Ag3Pd in Pmmn, (100) surface, 9.3 Å film by DFT-r2SCAN => surface energy 1.05 J/m²
Al4Pt4Sr3 in I-42m, neutral Al antisite on the Pt site (AlPt), 33-atom cell, from the pure elements by DFT-r2SCAN => defect formation energy 2.24 eV
xenotime-type scandium arsenate, (110) surface, 7.1 Å film by DFT-HSE06 => computed band gap 5.22 eV
Au2RhY in I-4m2 by DFT-PBEsol => elastic Debye temperature 257.5 K
Al4O7Sn in Pmn21, Se on the O site (SeO) (site 4 of 4), 1 in 28 by DFT-PBEsol => substitution energy 4.88 eV
rhodium monoarsenide, (100)-oriented film, about 11 Å thick, with Sb for the outermost As by DFT-HSE06 => density of states within about 0.2 eV of the Fermi level 0.293 states/eV per atom
Cu5NiPt4, (100)-oriented film, about 13 Å thick (on the ordered crystal's own axes) by DFT-PBEsol => net moment 0.12 μB per atom
PbZnTe2 in R3m, sheet, 1 layer by DFT (LDA) (remark: doubtful) => electron affinity 4.59 eV
SrMgZn2Ge2 in P-3m1, neutral Ge interstitial, 24-atom cell by DFT-r2SCAN => density of states within about 0.4 eV of the Fermi level 0.232 states/eV per atom
Ag2BaSn2 in I4/mmm, (100) surface, 7.2 Å film by PET-MAD-S 1.6 (machine-learned potential) => surface energy 0.76 J/m²
MnMoP2 in P63/mmc, (11-20) surface, 6.4 Å film by DFT-PBEsol (remark: doubtful) => net moment 0.11 μB per atom
Ba2Sr4Bi3O2 in I4/mmm by SCAN+rVV10 => density of states within about 0.4 eV of the Fermi level 0.581 states/eV per atom
Na2PbMnCl6 in R3, Cr substituting for Mn, 1 in 4 by DFT-r2SCAN => computed widest gap near the Fermi level 1.533 eV, computed gap between filled and empty levels 0.000 eV
CoPtW2 in I4/mmm by DFT-PBEsol => energy of formation -0.11 eV per atom
Al3In4P7 in R3m, O on the P site (OP) (site 4 of 7), 1 in 21 by DFT-PBEsol (remark: doubtful: the moment doesn't fit the electron count, so bands are partly filled on this k-mesh) => net spin moment of the cell 0.875 μB, largest spin moment on one atom 0.050 μB
AlGeO3 in P-31m, (11-20) surface, 9.7 Å film by r2SCAN+D3(BJ)-ATM => surface energy 1.74 J/m²
LaRhAl2 in Cmcm, (001) surface, 10.9 Å film by r2SCAN+SOC => surface energy 1.41 J/m²
AlMn2Ti in Fm-3m, neutral Mn antisite on the Ti site (MnTi), 32-atom cell, from the pure elements by DFT-PBEsol => defect formation energy 1.16 eV
Cd2Te3Zn in C2, (100) surface, 13.5 Å film by DFT-r2SCAN => ionization potential 5.51 eV
SrY4Se5 in R-3m, neutral Se vacancy (site 1 of 3), 30-atom cell, from the pure elements by TM (remark: doubtful: it includes the strain energy of another functional's geometry) => defect formation energy 4.02 eV
NiCuS4 in C2/c, sheet, 1 layer by DFT-HSE06 (remark: doubtful: it includes the strain energy of another functional's geometry) => energy of formation -0.20 eV per atom
ordered In0.2Al0.8P0.4As0.6 in I-4m2, Ti on the In site (TiIn), 1 in 5 by DFT-HSE06 => computed widest gap near the Fermi level 1.945 eV, computed gap between filled and empty levels 1.945 eV, net spin moment of the cell 1 μB, largest spin moment on one atom 0.892 μB
AuCuZr in P-6m2, (11-20) surface, 13.4 Å film by HISS => density of states within about 0.2 eV of the Fermi level 0.587 states/eV per atom
cubic barium disilicide, (001) surface, 15.0 Å film by DFT-HSE06 => ionization potential 3.02 eV